A neutral Hf antisite on the Rh site in Hf2Ti3Rh intermetallic (#166) (24-atom cell) was studied in HSE06, where its density of states within about 0.4 eV of the Fermi level equals 0.887 states/eV per atom.
Within r2SCAN, ZrIr3B4 (zirconium iridium boride) (#176) is found to have a density of states within about 0.4 eV of the Fermi level of 0.255 states/eV per atom.
Within AM05, Al substituting for Ag in φ-AgIn2 (I4/mcm) (1 in 8) is found to have a density of states within about 0.4 eV of the Fermi level of 0.371 states/eV per atom.
In8N3As5 (I-4m2) was studied in HSE06, where its density of states within about 0.4 eV of the Fermi level equals 0.133 states/eV per atom.